| crystal | symmetry | system | method | remark | γ_surf [J/m²] | lab value |
|---|---|---|---|---|---|---|
| TiGeSi | #22 | (110) surface, film thickness 8.5 Å | DFT-PBE | - | 1.83 | - |
| CsI3 | Pnma | (010) surface, 13.6 Å film | SCAN | doubtful: it includes the strain energy of another functional's geometry | 0.07 | - |
| clausthalite (lead selenide) | - | (001) surface, film thickness 12.2 Å | PET-OMat-S (machine-learned potential) | - | 0.13 | - |
| L12 PtAu3 | Pm-3m | (111) surface, 4.7 Å film | EAM (force field) | - | 0.53 | - |
| TaSiC2 | #186 | (11-20) surface, film thickness 4.8 Å | SevenNet-l3i5 (machine-learned potential) | - | 1.61 | - |
| intermetallic Mn2FeCo | #71 | (010) surface, film thickness 3.9 Å | MEAM (force field) | - | 1.82 | - |
| intermetallic Ag3Zn | #221 | (111) surface, film thickness 4.6 Å | DFT-PBEsol | - | 0.94 | - |
| CrSi2-type tantalum digermanide | - | (0001) surface, film thickness 13.6 Å | vdW-DF-cx | doubtful: it includes the strain energy of another functional's geometry | 2.14 | - |
| TiVC2 (titanium vanadium carbide) | #166 | (11-20) surface, film thickness 6.0 Å | DFT-PBE | - | 3.22 | - |
| ordered W0.6Mo0.4 | #69 | (010) surface, film thickness 4.5 Å | vdW-DF2 | doubtful: it includes the strain energy of another functional's geometry | 2.55 | - |
| CoP | Pnma | (100) surface, 10.0 Å film | SevenNet-l3i5 (machine-learned potential) | - | 1.81 | - |
| SnGe4C | P3m1 | (11-20) surface, 3.9 Å film | DFT-PBE | - | 0.34 | - |
| ordered Sc0.5Al0.5N | #166 | (11-20) surface, film thickness 7.6 Å | DFT (LDA) | doubtful: it includes the strain energy of another functional's geometry | 3.17 | - |
| ordered Zr0.5Ti0.5N | #187 | (11-20) surface, film thickness 9.1 Å | DFT-PBE | doubtful: it includes the strain energy of another functional's geometry | 2.46 | - |
| iron | #225 | (110) surface, film thickness 4.8 Å | DFT-PBEsol | doubtful | 3.55 | Fe (δ, Im-3m): mean surface energy 1.91 J/m² (at melting point, in argon, zero creep) |
| MgCuAl2 | Cmcm | (001) surface, 14.2 Å film | DFT-PBEsol | - | 1.55 | - |
| aluminum selenide | #9 | (010) surface, film thickness 10.0 Å | PBEsol+D3 | doubtful: it includes the strain energy of another functional's geometry | 0.57 | - |
| Mg2CdZnO4 (magnesium cadmium zinc oxide) | #99 | (110) surface, film thickness 11.0 Å | DFT-PBE | doubtful: it includes the strain energy of another functional's geometry | 0.57 | - |
| In2AlAs2Sb | Imm2 | (100) surface, 6.5 Å film | DFT (r2SCAN) | - | 0.61 | - |
| Zn2Ti3O8 (zinc titanium oxide) | #166 | (0001) surface, film thickness 14.1 Å | SevenNet-0 (machine-learned potential) | - | 0.27 | - |
| manganese | #213 | (001) surface, film thickness 7.4 Å | revPBE | doubtful: it includes the strain energy of another functional's geometry | 3.19 | - |
| MgHg2S3 (magnesium mercury sulfide) | #156 | (11-20) surface, film thickness 8.2 Å | DFT-PBEsol | - | 0.34 | - |
| pyrite-type platinum diantimonide | #205 | (001) surface, film thickness 9.8 Å | DFT-PBE | - | 0.69 | - |
| rock-salt lithium iodide | - | (110) surface, film thickness 4.2 Å | PET-MAD-S 1.6+D3(BJ) (machine-learned potential) | - | 0.26 | - |
| ordered Li3Sb0.5As0.5 | #166 | (10-10) surface, film thickness 6.5 Å | DFT-PBEsol | - | 0.72 | - |
| Cu2Sb-type manganese aluminum germanide | - | (100) surface, film thickness 9.6 Å | DFT-PBEsol | - | 1.63 | - |
| TiNbGeSi3 | #5 | (100) surface, film thickness 8.4 Å | DFT-PBEsol | - | 2.05 | - |
| MgZn3S2Te2 | P3m1 | (11-20) surface, 6.3 Å film | DFT-PBE | - | 0.28 | - |
| Al4P2AsSb | #160 | (11-20) surface, film thickness 8.1 Å | r2SCAN+D3(BJ) | doubtful: it includes the strain energy of another functional's geometry | 0.88 | - |
| orthorhombic nickel germanide | - | (100) surface, film thickness 7.9 Å | DFT (LDA) | - | 2.20 | - |
| intermetallic Pd2Au3Ag | #12 | (100) surface, film thickness 6.9 Å | DFT (r2SCAN) | - | 1.08 | - |
| L11 PtCu | #166 | (10-10) surface, film thickness 4.7 Å | DFT-PBEsol | - | 2.12 | - |